formula & system & method & remark & result \\
\hline
a P vacancy near the interface of pseudomorphic In0.5Ga0.5As on InP(001) & 5.2 Å into the InP from interface 1, at a site bonded to 4 In & HSE06 & one site in one model; this method missed its lab check & isotropic In-115 hyperfine coupling constant of the atom with the largest spin density, charge state +2 336.5 MHz \\
an O vacancy with added Cl near the interface of Al2O3 on cation-terminated In0.5Ga0.5As(001) & 0.1 Å into the In0.5Ga0.5As from interface 1, the upper cation-terminated (001) face of In0.5Ga0.5As against Al2O3 & HSE06 & one site in one model; its depth differs with its charge; this method missed its lab check & isotropic In-115 hyperfine coupling constant of the atom with the largest spin density, charge state 0 1675.7 MHz \\
near-interface In_P in the Al2O3/In-terminated InP(001) system & 7.8 Å into the InP from interface 2, the lower cation-terminated (001) face of InP against Al2O3, at a site bonded to 4 In & HSE06 & one site in one model; this method missed its lab check & isotropic In-115 hyperfine coupling constant of the atom with the largest spin density, charge state +2 -219.9 MHz \\